Computed values

formula & method & calculated change of the functional's gap to the zinc-blende form [eV] & change of volume to the zinc-blende form [%] \\
\hline
wurtzite LiBr & the relaxation of a second structure type (r²SCAN) & 0.01 & -0.20 \\